| Formula | Case | Method | Remark | Binding energy E_b of the zirconium 3d5/2 level with respect to the vacuum level of the surface without adsorbates (calibrated to one measured line) [eV] |
|---|---|---|---|---|
| hydroxylated monoclinic ZrO2(-111), with 4.5 bridging OH per nm² | surface Zr atom (bonded to 6 O; 1.9 Å below the adsorbate-free surface's top heavy atom) beside the adsorbed product of the step O-H* + (O)2Zr(NMe2)2* → (O)3Zr(NMe2)* + HNMe2 (earlier: Zr(NMe2)4 binds at O-H and loses NMe2 as HNMe2, then the grafted group loses NMe2 as HNMe2 to another O-H), coverage 0.75 per nm² | r²SCAN ΔSCF on r²SCAN+rVV10 geometries | its lab check passed, but had no case like this; its calibration, in a metal, may not carry over; the product may have lower forms; less sure for a transition metal in a compound | 186.04 |